At the r2SCAN+rVV10 level, shandite Rh3Sn2S2 [R-3m] (remark: the magnetic order is undecided) shows a largest atomic moment of 0.14 μB, a magnetisation of 0.05 T, a size of the spin polarisation at Fermi level of 5 % and a lead of parallel spins over the best other order of 3 meV per magnetic atom. At the HSE level, InTeI [P21/c] shows a calculated band gap of 2.30 eV. According to r²SCAN, CaZn(SCN)4 [I-4] has a volume of 19.8 Å³/atom. At the HSE level, MgCrMoO4 [Imm2] shows an energy of formation of -2.26 eV/atom. According to r2SCAN+rVV10, Cu4HfS4 [I-42m] has an energy of formation of -0.69 eV/atom. According to r2SCAN+rVV10, Rb4KBi2 [R-3m] has an energy of formation of -0.49 eV/atom. At the r²SCAN level, BaZnO2 [Cmcm] shows a density of 5.27 g/cm³, an energy above competing phases of 193 meV/atom and a cohesive energy of 4.37 eV/atom. According to r²SCAN, BaB2C4 [Amm2] has a density of 3.66 g/cm³, an energy above competing phases of 10 meV/atom, a cohesive energy of 6.70 eV/atom and a states at Fermi level of 0.01 per eV per atom.